Compound & System & Method & Remark & Reaction energy (from the separated reactants to the adsorbed products) [eV] \\
\hline
amorphous HfO2 with 6.7 F per nm² & reaction MoCl5 → MoCl4* + Cl* at a full inhibitor layer of butanethiol (bound by BuSH + F* → C4H9S* + HF; 4.2 per nm²), 1.19 nm² cell & optB88-vdW//r²SCAN+rVV10 & not checked against measurements; one patch of a glass that a learned potential made; the slab has a lower form & -1.43 \\